Calculated properties

Within DFT-HSE06, MgInAlAs2Te (P63mc) is found to have a calculated band-gap energy of 1.70 eV. Within DFT-r2SCAN, YUO4 (I41/amd) is found to have a calculated band-gap energy of 0.18 eV. Within DFT-HSE06, Sn3Ge19Si4 (R3, #146) is found to have a calculated band-gap energy of 0.86 eV. Measurements on In0.25Ga0.75Sb (alloy, F-43m) find a band gap of 0.5 eV (polycrystal, 300 K, electrical and optical). Within r2SCAN+rVV10, ordered In0.25Ga0.75Sb (Pmn21, #31) is found to have a calculated band-gap energy of 0.33 eV. Within OFR2, Ti2SnN (P63/mmc, #194) is found to have a calculated band-gap energy of 0.00 eV. Within DFT-HSE06, SiC3 (I-42d, #122) is found to have a calculated band-gap energy of 2.34 eV. Within r2SCANh, CuZn7Al7SnP8S8 (R3m, #160) is found to have a calculated band-gap energy of 1.83 eV. Si8O17 (Imm2) was studied in DFT-HSE06, where its calculated band-gap energy equals 3.45 eV. Mg4Pd12B (Im-3m, #229) was studied in DFT-r2SCAN, where its calculated band-gap energy equals 0.00 eV. Within DFT-HSE06, CuIn(CO3)2 (R-3, #148) is found to have a calculated band-gap energy of 2.63 eV. Within DFT-HSE06, K2TlGaTe4 (I-42m, #121) is found to have a calculated band-gap energy of 0.96 eV. irarsite (IrAsS) (P213, #198) was studied in G0W0 with spin-orbit coupling, where its calculated band-gap energy equals 2.16 eV. PbSi2O5 (Pnma, #62) was studied in DFT-r2SCAN, where its calculated band-gap energy equals 4.23 eV. TaNbS (P4/mmm, #123) was studied in DFT-r2SCAN, where its calculated band-gap energy equals 0.00 eV. Within r2SCAN+rVV10, In2IrO6 (P42/mnm, #136) is found to have a calculated band-gap energy of 0.10 eV. Within DFT-r2SCAN, Ti2Si (Immm, #71) is found to have a calculated band-gap energy of 0.00 eV. In2Zr9N9 (I4/mmm, #139) was studied in DFT-r2SCAN, where its calculated band-gap energy equals 0.00 eV. Li2V7Si4S16 (P1) was studied in DFT-HSE06, where its calculated band-gap energy equals 2.61 eV. orthorhombic Ni3Sn2 was studied in DFT-HSE06, where its calculated band-gap energy equals 0.00 eV. RbZnAlF6 (Pnma, #62) was studied in DD-RSH-CAM with spin-orbit coupling, where its calculated band-gap energy equals 12.39 eV. WRe3ON7H4 (Pm, #6) (nonmagnetic calculation) was studied in r2SCAN+rVV10, where its calculated band-gap energy equals 0.37 eV. Sc2IF5 (Cmmm, #65) was studied in DD-RSH-CAM with spin-orbit coupling, where its calculated band-gap energy equals 5.92 eV. Within DD-r2SCANH with spin-orbit coupling, ScSbO3 (R3m) is found to have a calculated band-gap energy of 5.49 eV. sodium yttrium orthosilicate (Pnma, #62) was studied in DFT-HSE06, where its calculated band-gap energy equals 6.06 eV.